(111) surface of iridium with 25% of its fcc hollows occupied by oxygen in a 2×2 superstructure, surface Ir atom (bonded to 9 Ir, and to Cl of the adsorbate; 1.2 Å below the adsorbate-free surface's top heavy atom; one of 3 alike) beside reacted Cl2 (split into 2 × Cl (on Ir)), surface coverage 0.98 nm⁻² by PBEsol ΔSCF on r2SCAN+rVV10 geometries (remark: other products may be lower) → E_B(Ir 4f7/2) (E_F = 0, calibrated to one experimental line) 60.64 eV, Ir 4f7/2 relative binding energy (substrate line set to zero) -0.16 eV